Computed values

Q: What does PBEsol (partly with r²SCAN force constants) + T-matrix give for a vacancy on As's site in zinc-blende AlAs in F-43m (charge +1) (remark: not checked against measurements; the defect's scattering is probably a little low; a charged defect's resonance can depend on the cell's size; a lower structure may have been missed; this charge state may not be the stable one; rough, as an atom is too loosely held to be harmonic)?
A: The lowest phonon resonance frequency (sharp or broad resonance) in the scattering phase shifts is 1.0 THz.

Q: What does DFT (PBEsol) give for wurtzite-type AlN with gallium substituted on 4.17% and gadolinium on 4.17% of the cation sites (no applied stress, one quasirandom Al₄₄Ga₂Gd₂N₄₈ supercell, single-domain homogeneous reversal by way of the h-BN-type structure) (remark: not checked against measurements)?
A: The transition-state energy for polarization switching, relative to the initial polar state is 209.4 meV per formula unit and the E_reversed − E_initial (dopants fixed in place) is 0.9 meV per formula unit.

Task: estimate the r2SCAN meta-GGA result for LiTaO3 in R3c (LiNbO3-type structure, in biaxial tension in (0001), equal strains in the plane, free along its normal) (remark: the structure may change to another form before the highest stress; past the first instability in r2SCAN).
Answer: strain energy at 14.5% biaxial strain 210.1 meV atom⁻¹, strain energy at 15% biaxial strain 224.0 meV atom⁻¹, strain energy at 16% biaxial strain 254.0 meV atom⁻¹, strain energy at 18% biaxial strain 320.9 meV atom⁻¹, strain energy at 20% biaxial strain 395.4 meV atom⁻¹ and strain energy at 22% biaxial strain 474.1 meV atom⁻¹

Task: estimate the r2SCAN meta-GGA result for an interstitial Ir atom in amorphous hydrogenated silicon carbonitride, a-SiCN:H, containing 21 at.% H (charge state q = +2, lowest-energy site per supercell, averaged over supercells) (remark: this method missed its lab check; the glass is a bond-switching model; the guest binds to a flaw of the glass in some cells; an electronic state is unsure).
Answer: distance from Ir to its nearest neighbor 1.80 Å

Q: What does r2SCAN meta-GGA give for the oxygen vacancy with an added nitrogen atom near the interface of monoclinic HfO₂(001) deposited on amorphous SiO₂ (1.5 Å from interface 1 in m-HfO₂) (remark: one site in one model; one charge is only metastable; the defect moves or rebonds away from this site; includes a wider rearrangement of the stack; the same calculation in HSE06 missed its lab check)?
A: The trap level Et(+5/+3) above EV of monoclinic HfO₂ is -0.31 eV and the trap level Et(+4/+3) above EV of monoclinic HfO₂ is -0.44 eV.

Task: estimate the r²SCAN + T-matrix result for C on Ga's site in beta-Ga2O3 in C2/m (tetrahedral Ga site, charge +1, C relaxed off the site) (remark: not checked against measurements; the defect's scattering is probably a little low; a charged defect's resonance can depend on the cell's size).
Answer: lowest phonon resonance frequency (sharp or broad resonance) in the scattering phase shifts 3.6 THz

Q: What does RPBE give for diffusion of the interstitial F along the Σ3 (112)[11̄0] symmetric tilt grain boundary in CsCl-type RuAl (remark: not checked against measurements)?
A: The defect segregation energy with respect to bulk RuAl (negative = bound) is -1.27 eV.

Q: What does optB88-vdW//rev-vdW-DF2 give for AlI₃ on Al/Co-terminated CoAl(110) with 3.3 preadsorbed PF₃ per nm² (in-plane cell area 0.91 nm²) (remark: the same calculation in rev-vdW-DF2 missed its lab check on clean surfaces; an adsorbed state may be short-lived; an adsorbate has partly split; it may split as it lands; a ligand has nearly left the adsorbed molecule)?
A: The change in adsorption energy relative to the clean surface (positive = weaker binding) is 1.18 eV.

Task: estimate the r2SCAN meta-GGA result for a Zn atom (bonded to 3 O; to 4 O without the defect; 1.87 Å from the defect) at an O vacancy (charge 0; the missing O was bonded to 2 In and 2 Zn; nearest metals In at 1.6 Å, Zn at 1.9 Å, In at 2.2 Å, Zn at 2.7 Å and In at 3.8 Å) in amorphous indium zinc oxide with an atomic In:Zn ratio of 5:1 (remark: not checked against measurements; a learned potential made the glass; it may ionize in a larger cell; with the core hole its sign may differ).
Answer: initial-state Zn 1s core-level binding energy shift relative to the Zn average in the defect-free film 0.82 eV and initial-state chemical shift of the Zn 1s XPS binding energy from the same atom's defect-free value 0.83 eV

Task: estimate the r²SCAN ΔSCF on r²SCAN+rVV10 geometries result for an N atom (in C8H25HfN4; bonded to 2 C and Hf; one of 2 alike) of reacted Hf(NMe2)4 (turned into C8H26HfN4O (with H2O from the slab, on Ge and O)) on Ge(100)-(2×1):H,OH with one of each on every dimer and all OH along the same edge of the row (surface concentration Γ = 0.78 nm⁻²) (remark: its lab check passed, but had no case like this; other products may be lower).
Answer: N 1s BE (vs. E_vac of the adsorbate-free surface, one-point calibration to experiment) 401.71 eV

Q: What does LAK + defect scattering theory give for the Nᵢ–V_Ir pair in hexagonal IrAl₃ in P6₃/mmc (remark: not checked against measurements; the lattice has imaginary phonons in one or more functionals; a host atom left its site as it relaxed; may depend on the cell's size)?
A: The direction-averaged residual resistivity per atomic percent in the dilute limit is 87.5 μΩ cm per at.%.

Task: estimate the r²SCAN ΔSCF on r²SCAN+rVV10 geometries result for a surface Cu atom (bonded to 9 Cu, and to O of the adsorbate; 0.1 Å above the adsorbate-free surface's top heavy atom) beside intact adsorbed POCl3 on adsorbate-free Cu (111) facet (surface concentration Γ = 1.14 nm⁻²) (remark: its lab check passed, but had no case like this; at best metastable, as a reacted form is lower).
Answer: BE(Cu 2p3/2) relative to the Fermi edge with single-line experimental calibration 932.46 eV, ΔEB(Cu 2p3/2) relative to the substrate line -0.34 eV, Cu 2p3/2 initial-state shift vs. the substrate line -0.38 eV and screening component of the substrate-referenced copper 2p3/2 binding-energy shift 0.04 eV

Q: What does optB86b-vdW on r²SCAN geometries give for Cr dissolved in hexagonal niobium nitride in P6̄m2 (Δμi ≤ 0 and vacancy E_f ≥ 0 as the only bounds on the rich limits, no limits from other compounds) (remark: not checked against measurements)?
A: The Q_int (equilibrium, Nb-rich, from the most stable site) is 8.47 eV and the Q_int (equilibrium, N-rich, from the most stable site) is 11.14 eV.

Q: What does r2SCAN meta-GGA give for the polar Pca2₁ phase of HfO₂ with 6.25 cat.% La and compensating vacancies on 1.56% of O sites ((111) layer under equibiaxial strain of 0%, one Hf₃₀La₂O₆₃ special quasi-random cell, domain-wall-free switching through Pbcm with oxygen displaced across the cation layers) (remark: not checked against measurements)?
A: The transition-state energy for polarization switching, relative to the initial polar state is 164.4 meV per formula unit, the E_reversed − E_initial (dopants fixed in place) is 6.2 meV per formula unit and the half the switched polarization along c is 67.7 μC/cm2.

Task: estimate the HSE06 hybrid DFT result for Sr on Hf's site next to Ta on Hf's site in monoclinic HfO2 in P21/c (charge 0, spin 1/2, about C1 symmetry, nucleus: Hf with 7 O at 1.97 to 2.41 Å, 2.09 Å from the atom with the most spin).
Answer: net spin within the atom's Voronoi cell -0.013 electrons, s-orbital spin population in the atom's PAW sphere -0.001 electrons, p-orbital spin population in the atom's PAW sphere -0.001 electrons and d-projected spin magnetization within the atom's PAW sphere -0.013 electrons

Q: What does r2SCAN meta-GGA give for an O vacancy near the interface of SiO2 on GaN(1-100) (5.4 Å into the amorphous SiO2 from interface 1, at a site bonded to 2 Si) (remark: one site in one model; one charge is only metastable; the same calculation in HSE06 missed its lab check)?
A: The ε(+1/0) − E_VBM, GaN is -0.32 eV.

Q: What does r2SCAN meta-GGA give for cleavage fracture on (111) planes in cubic trinickel silicide in Pm3̄m (AuCu₃-type structure, d = 2.00 Å at the cleavage plane, both halves Ni+Si-terminated) (remark: not checked against measurements; r2SCAN probably overstates the clean faces' magnetism)?
A: The ideal work of separation to form two surfaces relaxed with (1×1) periodicity is 4.29 J/m^2, the rigid decohesion energy (sum over both surfaces, no relaxation) is 4.31 J/m^2, the ideal cleavage strength (rigid separation) is 33.2 GPa, the separation δ at maximum traction is 0.45 Å and the rigid W_sep per broken bond is 0.47 eV.

Q: What does HSE06 hybrid DFT give for the V_Ca–Fᵢ pair in fluorite calcium fluoride (lowest formation energy configuration for each q) (remark: not checked against measurements)?
A: The relaxation volume in charge state -1 with the Fermi level at the valence band maximum is 16.5 Å3, the relaxation volume of the defect with charge -1, electron chemical potential at the CBM is 4.3 Å3, the gradient of formation energy against tensile biaxial strain, (001) plane, charge -1, p-type limit (EF at VBM) is -127 meV/%, the lowest slope of formation energy vs. tensile strain among defect orientations, uniaxial stress along [110], charge -1, Fermi level at the valence band maximum is -48 meV/% and the maximum strain derivative of the defect formation energy over orientations, uniaxial tension along [110], charge state -1, Fermi level at the VBM is -18 meV/%.

Q: What does HSE06 on r²SCAN geometries give for an O atom (bonded to 1 Ga and 3 Zn; 3.88 Å from the defect) at an O vacancy holding two H (charge +2; as one H on metal and a hydroxyl; the missing O was bonded to 2 Ga and 1 Zn; nearest metals Ga at 1.9 Å, Ga at 1.9 Å, Ga at 2.9 Å, Zn at 3.0 Å and Zn at 3.3 Å) in amorphous gallium zinc oxide with an atomic Ga:Zn ratio of 1:2 (remark: such values missed their lab check; a learned potential made the glass)?
A: The ¹⁷O quadrupole coupling C_Q (eQV_zz/h) is 2.22 MHz.

Q: What does PBEsol on HSE06 geometries give for the Si_Hf–Oᵢ pair in ordered Hf₀.₅Zr₀.₅O₂ in Pc (polar orthorhombic phase, Hf and Zr in alternate (001) planes, charge +1, spin 1/2, about C1 symmetry, nucleus: Hf with 7 O at 2.02 to 2.28 Å, 3.1 Å from the atom with the most spin) (remark: this charge is never the stable one)?
A: The net spin within the atom's Voronoi cell is 0.011 electrons.

Q: What does rev-vdW-DF2 give for the band of the antisymmetric N-C stretch of CH3 bonded to N (mixed with the rock of CH3 bonded to N; the higher in wavenumber of 2 such; 4 modes per cell) at the reacting site after the step Hf(NMe2)4 → Hf(NMe2)3* + NMe2* on bare (0001)-oriented Ru (in-plane cell area of 1.0 nm²) (remark: not checked against measurements; the product may have lower forms)?
A: The IR intensity per cell from the dynamic dipole normal to the surface is 5.0 km/mol.

Task: estimate the HSE06 hybrid DFT result for Asᵢ in cubic ordered Mg₀.₁₂₅Zn₀.₈₇₅Se in F4̄3m (chemically ordered alloy, elemental reservoirs (Δμi = 0 for all species)) (remark: a lower state may be missing; not checked against measurements).
Answer: defect formation enthalpy with the Fermi energy at midgap 3.39 eV, preferred defect charge q with the electron chemical potential at mid-gap 1 e, formation energy E_f of the defect with charge +1 for a Fermi level at the top of the valence band 2.14 eV, formation energy E_f of the defect with charge 0 for a Fermi level at the top of the valence band 3.67 eV and formation energy E_f of the defect with charge -1 for a Fermi level at the top of the valence band 5.41 eV

Task: estimate the HSE06 hybrid DFT result for an O vacancy with added N near the Al₂O₃/Al₀.₂₅Ga₀.₇₅N(0001) interface (interface 1 between Al₀.₂₅Ga₀.₇₅N (Ga face, (0001)) and amorphous Al₂O₃, 0.8 Å into the Al₂O₃) (remark: one site in one model; not checked against measurements).
Answer: binding energy with respect to atomic N (positive = exothermic binding), q = +1 → +1 4.09 eV, binding energy with respect to atomic N (positive = exothermic binding), q = 0 → 0 5.07 eV and nitrogen binding energy referenced to the isolated atom in the n-type limit (Fermi energy at the CBM of Al₀.₂₅Ga₀.₇₅N, positive if favorable) 6.34 eV

Task: estimate the RPBE//rev-vdW-DF2 result for NH₂NH(ads) on Mo(321) precovered with cyclopentadienyl (Cp) groups at 2.4 per nm² (in-plane cell area 1.67 nm²) (remark: the same calculation in rev-vdW-DF2 missed its lab check on clean surfaces; the layer has a lower arrangement that the search missed; the clean surface's cell may differ in width).
Answer: change in adsorption energy relative to the clean surface (positive = weaker binding) 0.79 eV

Q: What does harmonic transition-state theory on RPBE//rev-vdW-DF2 give for dissociation of adsorbed SiH₃CH₃ into adsorbed CH₃ and SiH₃ on the Si-terminated (112) surface of tetragonal MoSi₂ carrying 19.4 Mo atoms per nm² (in-plane cell area 1.24 nm²)?
A: The log10 of the reaction probability per incident gas molecule at 300 °C is 0.0.

Q: What does r²SCAN+rVV10 give for a Ti atom (in I3Ti; bonded to 3 I, and to 4 Si and 3 Co of the surface) of reacted TiI4 (split into I3Ti (on Co and Si) and I (on Co and Si)) on clean CoSi₂(111) with the surface stacking sequence Si/Co/Si (surface concentration Γ = 0.91 nm⁻²) (remark: other products may be lower)?
A: The vertical position with respect to the top non-H surface atom prior to adsorption is 1.2 Å.

Q: What does RPBE//rev-vdW-DF2 give for Al(C2H5)3 adsorbed on Al-terminated Al3Ta(110) precovered with 17.2 Al per nm² (1.4 nm² cell) (remark: the same calculation in rev-vdW-DF2 missed its lab check on clean surfaces; an adsorbed state may be short-lived; it may split as it lands)?
A: The change in adsorption energy relative to the clean surface (positive = weaker binding) is 0.26 eV.

Q: What does CCSD(T)//ωB97X-D3(BJ) give for gaseous Ga(NHMe)3 (name: tris(methylamido)gallium) (remark: not checked against measurements; the ion is at best metastable)?
A: The electron affinity (adiabatic) is -0.19 eV and the vertical detachment energy (VDE) of the anion is 0.63 eV.

Task: estimate the HISS result for Ga_Hf near the a-HfO₂/a-InGa₃Zn₂O₈ interface (within a-HfO₂, 1.5 Å beyond interface 2, first shell of 6 O) (remark: one site in one model; involves a charge at which the stack's own anions bond to each other; the same calculation in HSE06 missed its lab check).
Answer: (+1/-1) charge transition level above the a-InGa₃Zn₂O₈ VBM 1.85 eV

Task: estimate the DD-PBE0 on HSE06 geometries result for the In_Ga–Mn_Ga pair in wurtzite gallium nitride (charge -1, spin 5/2, about Cs symmetry, nucleus: Ga with 4 N at 1.90 to 1.96 Å, 3.16 Å from the atom with the most spin, mean of 2 alike).
Answer: nuclear quadrupole coupling constant (NQCC) of gallium-69 -12.6 MHz and net spin within the atom's Voronoi cell 0.011 electrons

Task: estimate the rev-vdW-DF2 result for C2H2 adsorbed on Al/Rh-terminated RhAl(110) precovered with 15.8 Al per nm² (1.01 nm² cell) (remark: this method missed its lab check on clean surfaces; the surface itself rearranges).
Answer: adsorption energy E_ads (negative = bound) -1.98 eV and change in adsorption energy relative to the clean surface (positive = weaker binding) 0.40 eV

Task: estimate the RPBE-D3//r²SCAN+rVV10 result for Ti(OiPr)4 adsorbed on bare Si0.5Ge0.5(100), with buckled dimers (p(2×2)) (coverage 0.41 per nm², intact) (remark: the same calculation in r2SCAN+rVV10 missed its lab check; one random arrangement of the alloy).
Answer: adsorption energy (negative if bound) -1.83 eV